Computed values

| Compound | Case | Functional | Remark | E_vac − E_VBM [eV] |
|---|---|---|---|---|
| Bi2Te2Se | 2D sheet, biaxial strain ε_∥ = +1.5% | LDA | - | 5.66 |
| HfZrS4 | sheet | LAK | - | 6.82 |
| CdI2 | 2D sheet | r²SCAN+rVV10 | - | 6.60 |
| Tl3Ga3Se4Te2 | sheet | LDA | doubtful | 5.84 |
| BiSbSeTe2 | sheet | HSE03 | doubtful | 5.28 |
| GaSe | 2D sheet, uniaxial ε = -0.5% along the shortest lattice translation | HSE06@PBE | - | 6.29 |
| SnPtS4 | 2D sheet, uniaxial ε = +1% along the shortest lattice translation | BLYP | - | 6.06 |
| Sn2GeSe6 | sheet | PBE | - | 6.13 |
| VOBr | 2D sheet | LDA+U | - | 6.46 |
| As2Te3 | 2D sheet | PBE | - | 4.78 |
| Hf2ZrS2Se4 | 2D sheet, in-plane uniaxial ε = +2.25%, ⊥ shortest lattice translation | r2SCAN | doubtful | 6.11 |
| Sb4S3Se3 | 2D sheet | HSE06 | - | 5.93 |
| MoS2 | 2D sheet | PBEsol | - | 5.96 |
| SnGeSe2 | 2D sheet | PBE0@PBE | - | 5.36 |
| MgH2O2 | 2D sheet | HSE06 | - | 5.76 |
| HfTe2 | 2D sheet, biaxial strain ε_∥ = +3% | PBE | - | 4.80 |
| WS2 | sheet, +0.5% biaxial strain in its plane | PBEsol | - | 5.73 |
| Sb2SeTe2 | 2D sheet, uniaxial ε = +1% along the shortest lattice translation | LDA | doubtful | 5.57 |
| GeSb2Te4 | 2D sheet | PBEsol | doubtful | 4.62 |
| SbP | 2D sheet, biaxial strain ε_∥ = +3% | r²SCAN+D3(BJ) | doubtful | 4.68 |
| MoSSe | 2D sheet, biaxial strain ε_∥ = +2% | PBEsol | doubtful | 5.95 |
| Mo3S4Se2 | 2D sheet | PBE | doubtful | 6.01 |
| Pb2SSe | 2D sheet | PBE | doubtful | 4.32 |
| GeYSbTe4 | 2D sheet | PBE | doubtful | 5.99 |